First-principles data

tetragonal TlLaCu2O4 [P4/mmm] | r2SCAN+rVV10 | energy of formation: -1.63 eV per atom
hexagonal NbMn2Sb3 [P6_3/mcm] | r2SCAN | energy of formation: -0.20 eV per atom
rhombohedral PbCuF4 [R-3] | PBE | energy of formation: -1.90 eV per atom
Zr3Mn3C [Fd-3m] | r2SCAN | energy of formation: -0.38 eV per atom